1. V_O+H near the interface of Al2O3 and As-terminated In0.5Ga0.5As(001), a-Al2O3 region, 2.8 Å from interface 1 (top face of As-terminated In0.5Ga0.5As(001) facing Al2O3): r2SCAN (remark: one site in one model; one charge is only metastable; the glass itself may hold the carrier; includes a wider rearrangement of the stack; the same calculation in HSE06 missed its lab check) Et − Ev (+1/-1), In0.5Ga0.5As 0.49 eV
2. Ga vacancy near the interface of coherently strained In0.5Ga0.5As on InP(001), distance from interface 1 into In0.5Ga0.5As = 2.3 Å, 4 bonds to As: HSE06 (remark: one site in one model; one charge is only metastable; the defect moves or rebonds away from this site; not converged with the cell's size; this method missed its lab check) Et − Ev (+3/+1), In0.5Ga0.5As -0.19 eV, Ec − E(+3/+1), In0.5Ga0.5As 0.70 eV, Et − Ev (+3/+1), InP 0.28 eV, Ec − E(+3/+1), InP 1.04 eV, Et − Ev (+2/+1), In0.5Ga0.5As -0.54 eV, Ec − E(+2/+1), In0.5Ga0.5As 1.06 eV